Compound & Space group & Case & Method & Remark & Result \\
\hline
ZnAlON & Pmc2_1, #26 & aluminum vacancy (V(Al)) & r2SCAN with HSE06 band edges & further charges may be stable & transition level ε(+3/−1) measured from the VBM 1.04 eV; transition level ε(+3/−1) measured down from the CBM 2.40 eV; transition level ε(−1/−2) measured from the VBM 1.98 eV; transition level ε(−1/−2) measured down from the CBM 1.46 eV; transition level ε(−2/−3) measured from the VBM 3.09 eV; transition level ε(−2/−3) measured down from the CBM 0.35 eV \\
GaGeTe & R-3m, #166 & - & r2SCAN+rVV10 & - & single-layer electron affinity 3.91 eV; geometric thickness of one layer (without vdW radii) 8.17 Å; lattice strain on going from bulk to free-standing monolayer 0.0 %; interlayer spacing in the crystal 11.69 Å; closest atomic contact between neighboring layers 4.23 Å \\